DFT results

underdense amorphous InGaZnO₄ of density 4.75 g/cm³, Ga atom (bonded to 4 O at 1.82 to 1.88 Å) (the 2nd highest in coupling of 3 such), defect-free quenched configuration #2 / r2SCAN meta-GGA (remark: such values missed their lab check; a learned potential made the glass) / quadrupole coupling C_Q of ⁷¹Ga 12.5 MHz / field-gradient asymmetry η 0.45